Relaxed structures from a DFT study of the ligand transfer F* + Si(CH3)4 → CH3* + SiF(CH3)3, which hands CH3 to a top Al atom (originally bonded to 2 O and 2 F) on fluorinated α-Al2O3(0001), with 10.2 F per nm²

They can include metastable forms and reference structures, such as a clean host or a free molecule. Learned potentials proposed many of the starting structures, and made any amorphous part.

A slab (Al56C4F28H12O70Si), relaxed in r2SCAN+rVV10 with the first 42 atoms held:
171
Lattice="12.5758 0 0 -6.2879 10.891 0 0 0 30" pbc="T T F"
F 8.126 1.446 6.001
F 3.639 3.002 6.001
F -0.848 4.56 6
F 7.23 6.113 6.001
F 2.74 7.672 6
F -1.755 9.225 6
F 6.331 10.783 6
Al 0.031 0.167 7.603
Al 8.114 1.724 7.604
Al 3.624 3.28 7.603
Al -0.867 4.836 7.604
Al 7.217 6.391 7.604
Al 2.726 7.947 7.604
Al -1.766 9.503 7.603
F 8.436 0.029 8.319
F 3.944 1.584 8.319
F -0.547 3.14 8.318
F 7.538 4.697 8.318
F 3.046 6.253 8.318
F -1.445 7.808 8.318
F 6.639 9.364 8.318
O 11.106 0.622 8.385
O 1.325 1.072 8.357
O 6.614 2.178 8.385
O 9.409 2.628 8.357
O 2.123 3.734 8.385
O 4.918 4.184 8.357
O -2.368 5.29 8.385
O 0.427 5.74 8.357
O 5.716 6.846 8.385
O -4.065 7.295 8.357
O 1.225 8.402 8.385
O 4.02 8.852 8.357
O -3.267 9.957 8.384
O -0.472 10.407 8.357
Al 5.508 1.033 9.221
Al 1.017 2.589 9.221
Al 9.102 4.145 9.221
Al 4.61 5.701 9.221
Al 0.118 7.257 9.221
Al -4.372 8.813 9.221
Al 3.712 10.369 9.221
Al 2.663 0.47 9.542
Al 10.747 2.025 9.54
Al 6.255 3.58 9.544
Al 1.766 5.138 9.541
Al -2.727 6.694 9.542
Al 5.359 8.251 9.543
Al 0.864 9.805 9.545
O 4.289 0.11 10.467
O 6.813 0.524 10.487
O 9.609 0.901 10.467
O -0.205 1.67 10.459
O 2.323 2.086 10.482
O 5.119 2.456 10.469
O 7.882 3.222 10.469
O 10.405 3.637 10.488
O 0.629 4.015 10.466
O 3.392 4.779 10.469
O 5.915 5.195 10.49
O 8.713 5.567 10.468
O -1.1 6.332 10.469
O 1.425 6.749 10.49
O 4.222 7.124 10.47
O 6.985 7.886 10.467
O -3.066 8.301 10.488
O -0.273 8.677 10.47
O 2.492 9.444 10.47
O 5.015 9.863 10.485
O -4.76 10.234 10.462
Al 0.018 0.015 11.291
Al 8.096 1.564 11.294
Al 3.608 3.119 11.297
Al -0.883 4.676 11.29
Al 7.204 6.233 11.294
Al 2.71 7.79 11.295
Al -1.786 9.347 11.304
Al 5.366 1.026 11.83
Al 0.89 2.588 11.813
Al 8.967 4.14 11.819
Al 4.479 5.699 11.819
Al -0.016 7.255 11.821
Al -4.505 8.811 11.824
Al 3.583 10.366 11.82
O 11.152 0.514 12.629
O 1.097 0.946 12.624
O 6.662 2.069 12.627
O -0.623 3.253 12.644
O 2.172 3.63 12.629
O -2.32 5.18 12.629
O 5.762 6.743 12.638
O 1.272 8.291 12.633
O 6.55 9.476 12.624
O -3.209 9.837 12.621
O -0.693 10.259 12.648
O 8.359 0.137 12.653
O 3.854 1.691 12.655
O 9.186 2.484 12.653
O 4.696 4.046 12.651
O 7.456 4.806 12.653
O 0.207 5.599 12.653
O 2.97 6.363 12.659
O 8.289 7.152 12.655
O -1.523 7.912 12.665
O 3.798 8.708 12.656
Al 2.706 0.548 13.612
Al 10.821 2.12 13.565
Al 6.316 3.678 13.581
Al 1.833 5.234 13.577
Al -2.659 6.79 13.582
Al 5.441 8.366 13.576
Al 0.925 9.908 13.577
Al 12.485 0.006 13.886
Al 7.96 1.556 13.889
Al 3.48 3.107 13.888
Al -1.007 4.668 13.88
Al 7.07 6.243 13.887
Al 2.579 7.787 13.888
Al -1.933 9.339 13.905
O 6.86 0.417 14.734
O 2.371 1.988 14.745
O 10.465 3.524 14.725
O 5.974 5.094 14.741
O 1.473 6.642 14.743
O 5.069 9.762 14.732
F -4.814 10.397 14.665
F 9.528 1.012 14.821
O -0.427 1.522 14.759
F 5.051 2.586 14.79
O 7.661 3.073 14.767
F 0.552 4.12 14.809
O 3.17 4.63 14.765
F 8.643 5.663 14.792
O -1.321 6.172 14.769
F 4.137 7.234 14.832
O 6.77 7.765 14.771
O -3.013 8.176 14.769
F -0.349 8.785 14.818
O 2.269 9.297 14.767
O -2.206 10.86 14.758
Al 0.867 2.419 15.511
Al 8.965 3.98 15.481
Al 4.463 5.542 15.49
Al -0.035 7.097 15.502
Al 3.566 10.212 15.497
Al 5.364 0.858 15.576
Al -4.479 8.488 15.698
F -4.422 9.594 16.937
F 8.041 7.105 16.989
F 0.847 2.689 17.124
F 8.99 4.203 17.103
F 4.496 5.769 17.115
F -0.087 7.348 17.12
F 3.558 10.422 17.119
C 5.355 1.159 17.47
H 4.407 1.589 17.805
H 6.157 1.835 17.78
H 5.495 0.225 18.022
H 5.359 7.917 18.04
H 6.457 5.056 18.534
H 6.33 9.33 18.514
Si 7.623 7.212 18.673
C 6.122 8.284 18.73
H -2.547 7.295 19.147
H -3.249 8.924 19.126
H 8.103 4.831 19.155
C 7.233 5.483 19.172
C -3.417 7.892 19.432
H 5.684 8.22 19.73
H 6.835 5.511 20.191
H -3.493 7.863 20.521

A slab (Al56C4F28H12O70Si), relaxed in r2SCAN+rVV10 with the first 42 atoms held:
171
Lattice="12.5758 0 0 -6.2879 10.891 0 0 0 30" pbc="T T F"
F 8.126 1.446 6.001
F 3.639 3.002 6.001
F -0.848 4.56 6
F 7.23 6.113 6.001
F 2.74 7.672 6
F -1.755 9.225 6
F 6.331 10.783 6
Al 0.031 0.167 7.603
Al 8.114 1.724 7.604
Al 3.624 3.28 7.603
Al -0.867 4.836 7.604
Al 7.217 6.391 7.604
Al 2.726 7.947 7.604
Al -1.766 9.503 7.603
F 8.436 0.029 8.319
F 3.944 1.584 8.319
F -0.547 3.14 8.318
F 7.538 4.697 8.318
F 3.046 6.253 8.318
F -1.445 7.808 8.318
F 6.639 9.364 8.318
O 11.106 0.622 8.385
O 1.325 1.072 8.357
O 6.614 2.178 8.385
O 9.409 2.628 8.357
O 2.123 3.734 8.385
O 4.918 4.184 8.357
O -2.368 5.29 8.385
O 0.427 5.74 8.357
O 5.716 6.846 8.385
O -4.065 7.295 8.357
O 1.225 8.402 8.385
O 4.02 8.852 8.357
O -3.267 9.957 8.384
O -0.472 10.407 8.357
Al 5.508 1.033 9.221
Al 1.017 2.589 9.221
Al 9.102 4.145 9.221
Al 4.61 5.701 9.221
Al 0.118 7.257 9.221
Al -4.372 8.813 9.221
Al 3.712 10.369 9.221
Al 2.663 0.47 9.542
Al 10.747 2.025 9.54
Al 6.254 3.58 9.544
Al 1.766 5.138 9.541
Al -2.727 6.694 9.542
Al 5.359 8.251 9.543
Al 0.863 9.805 9.545
O 4.289 0.11 10.468
O 6.813 0.524 10.487
O 9.609 0.901 10.467
O -0.206 1.67 10.459
O 2.323 2.086 10.482
O 5.119 2.456 10.469
O 7.881 3.222 10.469
O 10.405 3.637 10.488
O 0.629 4.015 10.466
O 3.392 4.779 10.469
O 5.915 5.195 10.49
O 8.713 5.567 10.468
O -1.1 6.332 10.469
O 1.425 6.749 10.49
O 4.222 7.124 10.47
O 6.985 7.886 10.467
O -3.066 8.301 10.488
O -0.273 8.677 10.471
O 2.492 9.444 10.47
O 5.015 9.863 10.485
O -4.76 10.234 10.462
Al 0.018 0.015 11.291
Al 8.096 1.564 11.295
Al 3.608 3.119 11.297
Al -0.883 4.676 11.29
Al 7.204 6.233 11.294
Al 2.71 7.79 11.295
Al -1.786 9.347 11.304
Al 5.366 1.026 11.831
Al 0.89 2.588 11.813
Al 8.967 4.14 11.819
Al 4.48 5.699 11.819
Al -0.016 7.255 11.821
Al -4.505 8.811 11.824
Al 3.583 10.366 11.819
O 11.152 0.514 12.629
O 1.098 0.946 12.623
O 6.661 2.069 12.628
O -0.623 3.253 12.645
O 2.172 3.63 12.629
O -2.32 5.18 12.629
O 5.762 6.742 12.638
O 1.272 8.292 12.634
O 6.55 9.476 12.624
O -3.209 9.837 12.622
O -0.693 10.259 12.649
O 8.359 0.138 12.654
O 3.853 1.691 12.655
O 9.186 2.485 12.653
O 4.696 4.046 12.651
O 7.456 4.806 12.654
O 0.207 5.598 12.653
O 2.97 6.364 12.658
O 8.289 7.152 12.655
O -1.523 7.912 12.665
O 3.798 8.709 12.656
Al 2.705 0.548 13.613
Al 10.821 2.12 13.564
Al 6.315 3.677 13.582
Al 1.833 5.235 13.576
Al -2.659 6.789 13.581
Al 5.441 8.366 13.576
Al 0.925 9.909 13.577
Al 12.485 0.006 13.885
Al 7.96 1.556 13.889
Al 3.48 3.107 13.888
Al -1.007 4.667 13.88
Al 7.069 6.242 13.887
Al 2.579 7.788 13.887
Al -1.933 9.338 13.906
O 6.859 0.417 14.734
O 2.371 1.989 14.746
O 10.464 3.524 14.725
O 5.973 5.095 14.743
O 1.474 6.643 14.742
O 5.07 9.762 14.731
F -4.815 10.4 14.665
F 9.527 1.012 14.821
O -0.428 1.522 14.757
F 5.05 2.585 14.791
O 7.661 3.073 14.768
F 0.552 4.12 14.812
O 3.17 4.63 14.764
F 8.642 5.663 14.792
O -1.321 6.171 14.769
F 4.138 7.236 14.831
O 6.771 7.764 14.771
O -3.013 8.174 14.769
F -0.35 8.785 14.819
O 2.27 9.298 14.768
O -2.207 10.86 14.758
Al 0.866 2.417 15.512
Al 8.965 3.98 15.482
Al 4.462 5.544 15.49
Al -0.034 7.095 15.502
Al 3.568 10.213 15.496
Al 5.363 0.857 15.576
Al -4.478 8.482 15.7
F -4.412 9.591 16.936
F 8.036 7.101 16.989
F 0.844 2.677 17.126
F 8.992 4.21 17.103
F 4.486 5.775 17.115
F -0.082 7.34 17.12
F 3.564 10.427 17.119
C 5.356 1.155 17.471
H 4.383 1.511 17.819
H 6.107 1.892 17.769
H 5.578 0.236 18.02
H 5.365 7.942 18.067
H 6.435 5.069 18.523
H 6.362 9.343 18.525
Si 7.626 7.207 18.676
C 6.141 8.3 18.747
H -3.204 8.885 19.105
H 8.074 4.818 19.154
C 7.213 5.482 19.167
H -2.544 7.239 19.161
C -3.4 7.862 19.429
H 5.715 8.245 19.752
H 6.808 5.512 20.183
H -3.483 7.857 20.519
